crystal & system & theory & remark & result \\
\hline
isolated slab with 5 metal-atom layers built from bulk non-polar Pbcn HfO2 in the (111) orientation & orientation given for a 4.9 × 5.7 × 5.2 Å bulk cell, each surface carrying 4 adsorbed H2O per 48 Å² & r2SCAN+rVV10 & not checked against measurements; some molecules are loosely bound and turn easily; sensitive to the arrangement of H & Δd_1,2/d_bulk (cation layers counted from the higher-vacuum-level face) 0.0 %; Δd_2,3/d_bulk (cation layers counted from the higher-vacuum-level face) 0.1 %; Δd_3,4/d_bulk (cation layers counted from the higher-vacuum-level face) 0.0 %; Δd_4,5/d_bulk (cation layers counted from the higher-vacuum-level face) 0.2 % \\
Pca2_1 ZrO2 (011) slab in vacuum (6 cation layers) & polar c axis, 1 O²⁻ moved from the negative face to the positive face per 1×2 surface supercell of 76 Å² & r2SCAN+rVV10 & not checked against measurements & Δd_1,2/d_bulk (cation layers counted from the positive-polarization face) -17.7 %; Δd_2,3/d_bulk (cation layers counted from the positive-polarization face) 6.4 %; Δd_3,4/d_bulk (cation layers counted from the positive-polarization face) -4.5 %; Δd_4,5/d_bulk (cation layers counted from the positive-polarization face) 12.1 %; Δd_5,6/d_bulk (cation layers counted from the positive-polarization face) -16.7 % \\